rev-vdW-DF2 predicts that SiCl₄ on unpassivated, bare Ir(111) (molecular adsorption, coverage 0.98 nm⁻²) (remark: at best metastable, as a reacted form is lower in r2SCAN+rVV10) has a minimum Si-Ir distance between adsorbate Si and surface Ir of 2.35 Å.